Simulation summary

Crystal & Case & Theory & Remark & Result \\
\hline
an O vacancy holding one H in amorphous InGaZnO4 (cooled at 270 K/ps) & mean over sites & HISS + transition-state theory with r2SCAN prefactors & a learned potential made the glass; not checked against measurements; in r2SCAN it would probably ionise first at some sites & order of magnitude (log10) of the per-second rate of the lowest-barrier H hop among the metals at 100 °C, charge state +1 -8.0; order of magnitude (log10) of the per-second rate of the lowest-barrier H hop among the metals at 250 °C, charge state +1 -1.8; order of magnitude (log10) of the per-second rate of the lowest-barrier H hop among the metals at 400 °C, charge state +1 1.6 \\
one H atom captured in an O vacancy in a-InGaZnO_x (In:Ga:Zn = 3:1:2) & averaged over sites & HISS + transition-state theory with r2SCAN prefactors & a learned potential made the glass; not checked against measurements; in r2SCAN it would probably ionise first at some sites & log10 of the hop rate (s⁻¹) for the lowest-barrier jump of metal-bound H to form a hydroxyl, charge state +1, 100 °C -5.1; log10 of the hop rate (s⁻¹) for the lowest-barrier jump of metal-bound H to form a hydroxyl, charge state +1, 250 °C 0.1; log10 of the hop rate (s⁻¹) for the lowest-barrier jump of metal-bound H to form a hydroxyl, charge state +1, 400 °C 3.1 \\
interstitial H$_2$ molecule in 5:1:3 amorphous In-Ga-Zn oxide (ratio In:Ga:Zn) & mean over sites beside voids & HISS + transition-state theory with r2SCAN prefactors & a learned potential made the glass; not checked against measurements & log10 of the lowest-barrier hop's rate per second, charge 0, H$_2$ moving to another site, at 100 °C -4.5; log10 of the lowest-barrier hop's rate per second, charge 0, H$_2$ moving to another site, at 250 °C 0.3; log10 of the lowest-barrier hop's rate per second, charge 0, H$_2$ moving to another site, at 400 °C 3.0 \\
an O vacancy holding two H in amorphous In-Ga-Zn oxide (In:Ga:Zn = 4:1:1) & mean over sites & HISS + transition-state theory with r2SCAN prefactors & a learned potential made the glass; not checked against measurements; in r2SCAN it would probably ionise first at some sites; a larger cell would probably lower r2SCAN's barrier at most sites & common logarithm of the lowest-barrier rate per second for two H on metal sites combining into H$_2$, q = 0, 100 °C -7.5; common logarithm of the lowest-barrier rate per second for two H on metal sites combining into H$_2$, q = 0, 250 °C -1.4; common logarithm of the lowest-barrier rate per second for two H on metal sites combining into H$_2$, q = 0, 400 °C 2.0 \\
doubly H-occupied O vacancy in amorphous indium gallium zinc oxide (In:Ga:Zn = 1:3:2) & averaged over sites & HISS + transition-state theory with r2SCAN prefactors & a learned potential made the glass; not checked against measurements & common logarithm of the lowest-barrier rate per second for two H on metal sites combining into H$_2$, q = 0, 100 °C -7.2; common logarithm of the lowest-barrier rate per second for two H on metal sites combining into H$_2$, q = 0, 250 °C -1.2; common logarithm of the lowest-barrier rate per second for two H on metal sites combining into H$_2$, q = 0, 400 °C 2.1 \\
V_O filled by two H in amorphous In-Ga-O, In:Ga = 3:1 & averaged over sites & DD-PBE0 + transition-state theory with r2SCAN prefactors & a learned potential made the glass; not checked against measurements; in r2SCAN it would probably ionise first at some sites & order of magnitude (log10) of the per-second rate of the lowest-barrier H hop among the metals at 100 °C, charge state 0 2.8; order of magnitude (log10) of the per-second rate of the lowest-barrier H hop among the metals at 250 °C, charge state 0 5.8; order of magnitude (log10) of the per-second rate of the lowest-barrier H hop among the metals at 400 °C, charge state 0 7.4 \\
V_O filled by two H in amorphous In-Zn-O, In:Zn = 2:1 & averaged over sites & HISS + transition-state theory with r2SCAN prefactors & a learned potential made the glass; not checked against measurements; in r2SCAN it would probably ionise first at some sites & order of magnitude (log10) of the per-second rate of the lowest-barrier H hop among the metals at 100 °C, charge state 0 -0.4; order of magnitude (log10) of the per-second rate of the lowest-barrier H hop among the metals at 250 °C, charge state 0 3.5; order of magnitude (log10) of the per-second rate of the lowest-barrier H hop among the metals at 400 °C, charge state 0 5.6 \\
interstitial H$_2$ molecule in 4:2:3 amorphous In-Ga-Zn oxide (ratio In:Ga:Zn) & mean over sites beside voids & HSE06 (relaxed in HSE06) + transition-state theory with r2SCAN prefactors & a learned potential made the glass; not checked against measurements & log10 of the lowest-barrier hop rate per second, H$_2$ → H on metal + hydroxyl, charge 0, 100 °C 7.1; log10 of the lowest-barrier hop rate per second, H$_2$ → H on metal + hydroxyl, charge 0, 250 °C 8.7; log10 of the lowest-barrier hop rate per second, H$_2$ → H on metal + hydroxyl, charge 0, 400 °C 9.5 \\
H at an interstitial site in amorphous In-Ga-Zn oxide (In:Ga:Zn = 1:1:2 at. ratio) & averaged over sites & HSE06 + transition-state theory with r2SCAN prefactors & a learned potential made the glass; not checked against measurements; in r2SCAN it would probably ionise first at some sites & order of magnitude (log10) of the per-second rate of the lowest-barrier H hop among the metals at 100 °C, charge state -1 2.5; order of magnitude (log10) of the per-second rate of the lowest-barrier H hop among the metals at 250 °C, charge state -1 5.6; order of magnitude (log10) of the per-second rate of the lowest-barrier H hop among the metals at 400 °C, charge state -1 7.3 \\
H interstitial defect in amorphous In$_2$O$_3$ & averaged over sites & HISS + transition-state theory with r2SCAN prefactors & a learned potential made the glass; not checked against measurements & log10 k$_{hop}$(100 °C) in s⁻¹, minimum-E$_a$ H⁺ transfer to a neighbouring O, defect charge +1 5.6; log10 k$_{hop}$(250 °C) in s⁻¹, minimum-E$_a$ H⁺ transfer to a neighbouring O, defect charge +1 7.7; log10 k$_{hop}$(400 °C) in s⁻¹, minimum-E$_a$ H⁺ transfer to a neighbouring O, defect charge +1 8.8 \\
oxygen vacancy in amorphous indium–zinc oxide (In:Zn atomic ratio 5:1) & averaged over sites & DD-PBE0 + transition-state theory with r2SCAN prefactors & a learned potential made the glass; not checked against measurements & common logarithm of the vacancy jump frequency in s⁻¹ over the lowest barrier, charge state +2, at 100 °C 5.4; common logarithm of the vacancy jump frequency in s⁻¹ over the lowest barrier, charge state +2, at 250 °C 7.5; common logarithm of the vacancy jump frequency in s⁻¹ over the lowest barrier, charge state +2, at 400 °C 8.7 \\
oxygen vacancy (V_O) in amorphous indium gallium zinc oxide with In:Ga:Zn = 3:1:1 & averaged over sites & HSE06 (relaxed in HSE06) + transition-state theory with r2SCAN prefactors & a learned potential made the glass; not checked against measurements & common logarithm of the vacancy jump frequency in s⁻¹ over the lowest barrier, charge state +2, at 100 °C 5.3; common logarithm of the vacancy jump frequency in s⁻¹ over the lowest barrier, charge state +2, at 250 °C 7.4; common logarithm of the vacancy jump frequency in s⁻¹ over the lowest barrier, charge state +2, at 400 °C 8.7 \\
an interstitial H2 molecule in amorphous In-Zn oxide (In:Zn = 1:1) & mean over sites beside voids & HISS + transition-state theory with r2SCAN prefactors & a learned potential made the glass; not checked against measurements & log10 of the lowest-barrier hop's rate per second, charge 0, H$_2$ moving to another site, at 100 °C -2.6; log10 of the lowest-barrier hop's rate per second, charge 0, H$_2$ moving to another site, at 250 °C 1.7; log10 of the lowest-barrier hop's rate per second, charge 0, H$_2$ moving to another site, at 400 °C 4.0 \\
V_O filled by two H in amorphous Ga-Zn-O, Ga:Zn = 2:1 & averaged over sites & r2SCAN + transition-state theory & a learned potential made the glass; not checked against measurements & log10 of the lowest-barrier hop rate per second, two H on metals → one H on metal + hydroxyl, charge 0, 100 °C -8.3; log10 of the lowest-barrier hop rate per second, two H on metals → one H on metal + hydroxyl, charge 0, 250 °C -2.1; log10 of the lowest-barrier hop rate per second, two H on metals → one H on metal + hydroxyl, charge 0, 400 °C 1.4 \\
doubly H-occupied O vacancy in amorphous indium gallium zinc oxide (In:Ga:Zn = 1:3:6) & averaged over sites & DD-PBE0 + transition-state theory with r2SCAN prefactors & a learned potential made the glass; not checked against measurements & order of magnitude (log10) of the per-second rate of the lowest-barrier H hop among the metals at 100 °C, charge state 0 2.5; order of magnitude (log10) of the per-second rate of the lowest-barrier H hop among the metals at 250 °C, charge state 0 5.5; order of magnitude (log10) of the per-second rate of the lowest-barrier H hop among the metals at 400 °C, charge state 0 7.2 \\
H at an interstitial site in amorphous In-Ga-Zn oxide (In:Ga:Zn = 2:1:2 at. ratio) & averaged over sites & HSE06 + transition-state theory with r2SCAN prefactors & a learned potential made the glass; not checked against measurements; only 4 of 28 sites gave a value; in r2SCAN it would probably ionise first at some sites; a larger cell would probably lower r2SCAN's barrier at most sites & log10 of the hop rate (s⁻¹) for the lowest-barrier jump of metal-bound H to form a hydroxyl, charge state -1, 100 °C -6.8; log10 of the hop rate (s⁻¹) for the lowest-barrier jump of metal-bound H to form a hydroxyl, charge state -1, 250 °C -1.0; log10 of the hop rate (s⁻¹) for the lowest-barrier jump of metal-bound H to form a hydroxyl, charge state -1, 400 °C 2.3 \\